Calculated properties

r2SCAN+rVV10 predicts that an adsorbed Ni monomer on Cu(100) stretched biaxially by 3% (remark: this method missed its lab check on metal adatoms) has an Eb of the adatom relative to the free atom (negative = bound) of -3.493 eV. DFT-PBEsol predicts that an isolated Al adatom on Al(111) with 0.25 ML of Ag substituted into the surface layer (remark: the same calculation in r2SCAN+rVV10 missed its lab check on metal adatoms; the added element's arrangement is assumed) has an Eb of the adatom relative to the free atom (negative = bound) of -2.786 eV.